{"compound": "lanthanum yttrium selenide (LaY4Se5)", "space_group": "R-3m", "system": "neutral interstitial nitrogen, supercell size: 30 atoms, reference: pure elements", "method": "r2SCAN", "defect formation enthalpy ΔHf [eV]": -1.46}
{"compound": "PtGaSi", "space_group": "P4/nmm", "system": "neutral Si vacancy, 24-atom cell, from the pure elements", "method": "MS0", "remark": "doubtful: it includes the strain energy of another functional's geometry", "defect formation enthalpy ΔHf [eV]": 1.22}
{"compound": "Ba8Sb4OH2", "space_group": "I4/mmm", "system": "neutral missing hydrogen atom, supercell size: 30 atoms, reference: pure elements", "method": "PBEsol", "defect formation enthalpy ΔHf [eV]": 1.03}
{"compound": "ordered Sr0.25Ca0.75Zn2", "space_group": "P3m1", "system": "neutral interstitial hydrogen, supercell size: 36 atoms, reference: pure elements", "method": "PBEsol", "defect formation enthalpy ΔHf [eV]": -0.12}